{"compound": "CrAu6In", "space_group": "#123", "system": "magnetic ordering: ferromagnetic", "method": "DFT (r2SCAN)", "volume [Å³ per atom]": 17.8}